compound, system, functional, remark, result
clean ruthenium (0001) surface, "reaction [C2H3O2]* + Ru(chd)(CO)3 → [C2H3O2]Ru(chd)(CO)2* + CO (Ru(chd)(CO)3 = tricarbonyl(1,3-cyclohexadiene)ruthenium) at a full inhibitor layer of acetic acid (bound by AcOH → C2H3O2* + ½ H2; 7.6 per nm²), less one molecule per cell,, at a gas pressure of 10 Pa, in a 1.57 nm² simulation cell", transition-state theory on r2SCAN+rVV10, "not checked against measurements; from a constrained structure, not a true saddle; with estimated vibrations", "log10 of the net rate per site in s⁻¹, ignoring competing reactions (150 °C) -25.6; log10 of the net rate per site in s⁻¹, ignoring competing reactions (250 °C) -21.5; log10 of the net rate per site in s⁻¹, ignoring competing reactions (350 °C) -18.6"
amorphous Si3N4 with 4.3 NH2 and 4.3 NH per nm², "reaction [C3H4F3S]* + MoO2Cl2 → Cl* + [C3H4F3S]MoO2Cl at a full inhibitor layer of CF3C2H4SH (bound by CF3C2H4SH + NH2* → C3H4SF3* + NH3; 3.4 per nm²), less one molecule per cell,, 1.16 nm² cell, gas at 10 Pa", transition-state theory on r2SCAN+rVV10, not checked against measurements; a higher saddle may lie on the way; a lower path may exist; an unconfirmed saddle; its edge-sharing tetrahedra may be unusually reactive; one patch of a glass that a learned potential made; the by-product is still bonded; the reference layer relaxed to a lower form; the slab has a lower form; with estimated vibrations, "log10 of the net rate per site in s⁻¹, ignoring competing reactions (250 °C) -8.4; log10 of the net rate per site in s⁻¹, ignoring competing reactions (400 °C) -6.8; log10 of the net rate per site in s⁻¹, ignoring competing reactions (550 °C) -5.7"
amorphous SiO2 surface with an OH density of 4.1 nm⁻², "reaction O-H* + RuCp2 → O-Ru(C5H5)* + CpH (RuCp2 = bis(cyclopentadienyl)ruthenium) at a full inhibitor layer of acetic acid (bound by AcOH + OH* → C2H3O2* + H2O; 3.4 per nm²), less one molecule per cell,, at a gas pressure of 10 Pa, in a 1.45 nm² simulation cell", transition-state theory on HSE06-D3(BJ)//r2SCAN+rVV10, not checked against measurements; one patch of a glass that a learned potential made; the slab has a lower form; with estimated vibrations, "log10 of the net rate per site in s⁻¹, ignoring competing reactions (150 °C) -22.4; log10 of the net rate per site in s⁻¹, ignoring competing reactions (250 °C) -18.3; log10 of the net rate per site in s⁻¹, ignoring competing reactions (350 °C) -15.5"
amorphous HfO2 surface with an OH density of 6.7 nm⁻², "reaction [C5H7O2]* + Hf(NEtMe)4 → NEtMe* + [C5H7O2]Hf(NEtMe)3* (Hf(NEtMe)4 = tetrakis(ethylmethylamido)hafnium) at a full inhibitor layer of acetylacetone (enol) (bound by Hacac + OH* → C5H7O2* + H2O; 3.3 per nm²), at a gas pressure of 10 Pa, in a 1.19 nm² simulation cell", transition-state theory on optB88-vdW//r2SCAN+rVV10, "not checked against measurements; a higher saddle may lie on the way; a product has no bond to the surface, and might desorb; an unconfirmed saddle; crowded by its periodic images; one patch of a glass that a learned potential made; with estimated vibrations", "log10 of the net rate per site in s⁻¹, ignoring competing reactions (150 °C) -24.4; log10 of the net rate per site in s⁻¹, ignoring competing reactions (250 °C) -21.1; log10 of the net rate per site in s⁻¹, ignoring competing reactions (350 °C) -18.9"
bare Cu(111), "reaction C4H10O3P* → C4H9* + HO3P* at a full inhibitor layer of butylphosphonic acid (bound by BuPO3H2 → PC4H10O3* + ½ H2; 5.4 per nm²), 1.48 nm² cell", transition-state theory on r2SCAN+rVV10, "this method missed its lab check on layers' densities and losses; a higher saddle may lie on the way; a surface atom is also pulled from its site; faster ways of decomposing weren't searched; other bonds change too; the product can fall back, so it assumes a further step that takes 1 s; the products may lie far above their lowest places; with estimated vibrations", "log10 of the net rate per site in s⁻¹, ignoring competing reactions (150 °C) -32.6; log10 of the net rate per site in s⁻¹, ignoring competing reactions (250 °C) -26.3; log10 of the net rate per site in s⁻¹, ignoring competing reactions (350 °C) -22.1; log10 of the net rate per site in s⁻¹, ignoring competing reactions (450 °C) -19.1"
amorphous Al2O3 surface with an OH density of 7.2 nm⁻², "reaction Mo(C6H6)2 → Mo(C6H6)* + C6H6 at a full inhibitor layer of acetic acid (bound by AcOH + OH* → C2H3O2* + H2O; 5.4 per nm²), less one molecule per cell,, at a gas pressure of 10 Pa, in a 1.11 nm² simulation cell", transition-state theory on rev-vdW-DF2//r2SCAN+rVV10, not checked against measurements; a lower path may exist; a structure isn't fully relaxed; an unconfirmed saddle; one patch of a glass that a learned potential made; the reference layer relaxed to a lower form; the separated products may be too high; the slab has a lower form; with estimated vibrations, "log10 of the net rate per site in s⁻¹, ignoring competing reactions (150 °C) -23.1; log10 of the net rate per site in s⁻¹, ignoring competing reactions (250 °C) -18.1; log10 of the net rate per site in s⁻¹, ignoring competing reactions (350 °C) -14.6"
hydroxylated monoclinic ZrO2 (-111) surface with a bridging OH density of 4.5 nm⁻², "reaction BuSH → SBu* + H* (by S-H scission; BuSH = butanethiol), at a gas pressure of 10 Pa, in a 1.33 nm² simulation cell", transition-state theory on HSE06-D3(BJ)//r2SCAN+rVV10, "r2SCAN+rVV10 missed its lab check on sticking probabilities; includes a rearrangement of the surface; the product can fall back, so it assumes a further step that takes 1 s", "log10 of the net rate per site in s⁻¹, ignoring competing reactions (150 °C) 1.4; log10 of the net rate per site in s⁻¹, ignoring competing reactions (250 °C) -0.1; log10 of the net rate per site in s⁻¹, ignoring competing reactions (350 °C) -2.3; log10 of the net rate per site in s⁻¹, ignoring competing reactions (450 °C) -3.9"
"hydroxylated hexagonal La2O3(0001), with 10.0 OH per nm²", "reaction O-H* + SiMe3(NMe2) → O-SiMe3* + HNMe2 (SiMe3(NMe2) = (dimethylamino)trimethylsilane), 1.20 nm² cell, gas at 10 Pa", transition-state theory on r2SCAN+rVV10, "this method missed its lab check on sticking probabilities; the slab has a lower form; the surface has many forms, and lower ones may exist", "log10 of the net rate per site in s⁻¹, ignoring competing reactions (150 °C) -6.2; log10 of the net rate per site in s⁻¹, ignoring competing reactions (250 °C) -5.6; log10 of the net rate per site in s⁻¹, ignoring competing reactions (350 °C) -5.2; log10 of the net rate per site in s⁻¹, ignoring competing reactions (450 °C) -4.9"